First-principles data

Within r2SCAN+rVV10, InSn6Te8 in R-3 is found to have a bulk modulus B of 25 GPa.